First-principles data

I4/mmm MoSi2(110) on P63/mmc MoSe2(0001) by r²SCAN+rVV10 → shortest interatomic distance across the interface 2.68 Å, interface dipole -0.267 eV
TiN(100)/Li₂Se(111) interface by r²SCAN+rVV10 → shortest interatomic distance across the interface 2.09 Å, interface dipole 0.362 eV
cubic La(111)/WSe₂(0001) interface by r²SCAN+rVV10 → shortest interatomic distance across the interface 3.00 Å, interface dipole -1.07 eV
TaB₂(101̄1)/KYS₂(101̄4) interface by r²SCAN+rVV10 → shortest interatomic distance across the interface 2.55 Å, interface dipole 1.36 eV
MoC(101̄0)/SrCuAs(101̄0) interface by r²SCAN+rVV10 → shortest interatomic distance across the interface 1.96 Å, interface dipole 1.87 eV
NbAu₂(112̄0)/SrWO₄(001) interface by r²SCAN+rVV10 → shortest interatomic distance across the interface 1.84 Å, interface dipole 1.03 eV
hexagonal C(0001)/In₆WO₁₂(0001) interface by r²SCAN+rVV10 → shortest interatomic distance across the interface 2.93 Å, interface dipole -0.755 eV
TaB(001)/Ca₂PI(0001) interface by r²SCAN+rVV10 → shortest interatomic distance across the interface 2.83 Å, interface dipole 0.234 eV
Pd(111)/Zn₂PN₃(100) interface by r²SCAN+rVV10 → shortest interatomic distance across the interface 2.16 Å, interface dipole 0.938 eV
Fd-3m LaMg2(110) on F-43m BeS(110) by r²SCAN+rVV10 → shortest interatomic distance across the interface 2.43 Å, interface dipole -0.633 eV
KLaO₂(101̄4)/Si(100) interface by r²SCAN+rVV10 → shortest interatomic distance across the interface 1.76 Å
Ti₃O(0001)/LaP(100) interface by r²SCAN+rVV10 → shortest interatomic distance across the interface 2.46 Å, interface dipole 1.37 eV
P-6m2 TaN(10-11) on P-421m BaSe3(100), fit 3 by r²SCAN+rVV10 → shortest interatomic distance across the interface 2.42 Å, interface dipole -0.698 eV
YH₂(110)/AgInTe₂(110) interface by r²SCAN+rVV10 → shortest interatomic distance across the interface 1.90 Å, interface dipole -2.49 eV
TaN(101̄0) [P6̄m2]/CuScO₂(101̄0) interface by r²SCAN+rVV10 → shortest interatomic distance across the interface 2.14 Å, interface dipole 0.758 eV
Au(111)/SrMoO₄(112) interface by r²SCAN+rVV10 → shortest interatomic distance across the interface 2.27 Å, interface dipole 0.433 eV